Computed values

monoclinic MgCuInS3 (#8) by r2SCAN -> conduction-band effective mass 0.18 m_e
SrPb2Te3 (P-3m1) by rSCAN -> conduction-band effective mass 0.20 m_e
trigonal RbCsZn2As2 (#164) by LDA -> conduction-band effective mass 0.05 m_e
Si2GeSSe5 (P3m1) by r2SCAN -> conduction-band effective mass 0.37 m_e
Cd2HgZnTe4 (P-4m2) by r2SCAN -> conduction-band effective mass 0.06 m_e
In2Al3As5 (R3m) by PBEsol -> conduction-band effective mass 0.06 m_e
Cd2GeS4 (I-4) by HLE17 -> conduction-band effective mass 0.31 m_e
CsLiCdO2 (P3m1) by PBEsol -> conduction-band effective mass 0.28 m_e
trigonal CsKSeS (#156) by PBEsol -> conduction-band effective mass 0.41 m_e
rhombohedral Sn2HfSiO6 (#146) by PBEsol -> conduction-band effective mass 0.97 m_e
monoclinic Ca2P2O7 (#12) by LDA -> conduction-band effective mass 0.53 m_e
monoclinic Ba2SnO4 (#11) by PBEsol -> conduction-band effective mass 0.46 m_e
monoclinic Cu2HgSiSSe3 (#8) by HSE06 -> conduction-band effective mass 0.14 m_e
monoclinic AuGaSeS (#5) by r2SCAN -> conduction-band effective mass 0.63 m_e
Mg2SnGeO6 (C2/m) by PBEsol -> conduction-band effective mass 0.26 m_e
Ca2CdSO6 (R-3) by r2SCAN -> conduction-band effective mass 0.48 m_e
triclinic Cd2GeSiAs3P (#1) by r2SCAN -> conduction-band effective mass 0.07 m_e
monoclinic Y3BiS4Se2 (#6) by HSE06+D3(BJ) -> conduction-band effective mass 0.65 m_e
monoclinic Ag3InGa2S6 (#12) by rVV10 -> conduction-band effective mass 0.16 m_e
FrLuTe2 (P63/mmc) by PBEsol -> conduction-band effective mass 0.40 m_e
orthorhombic RhGaS (#31) by HSE06 -> conduction-band effective mass 0.63 m_e
trigonal BaRaPd2O6 (#156) by r2SCAN -> conduction-band effective mass 1.46 m_e
orthorhombic In2Ga3P3S3 (#25) by HSE06 -> conduction-band effective mass 0.18 m_e
orthorhombic SrPtO3 (#63) by GAM -> conduction-band effective mass 1.36 m_e
monoclinic Mg2Cd2S3Se (#8) by r2SCAN -> conduction-band effective mass 0.22 m_e
orthorhombic LaGaSe2 (#31) by r2SCAN (remark: doubtful) -> conduction-band effective mass 0.76 m_e
rhombohedral LaFBrI (#160) by vdW-DF-C09 -> conduction-band effective mass 1.34 m_e
monoclinic Sr2TiPbO6 (#12) by HISS -> conduction-band effective mass 0.40 m_e
orthorhombic ordered Hf0.25Zr0.75O2 (#21) by r2SCAN -> conduction-band effective mass 0.66 m_e
rhombohedral InScO3 (#161) by PBEsol -> conduction-band effective mass 0.39 m_e
tetragonal RbCs2OCl (#127) by r2SCAN -> conduction-band effective mass 0.41 m_e
rhombohedral CaIn2SnO6 (#146) by PBEsol -> conduction-band effective mass 0.24 m_e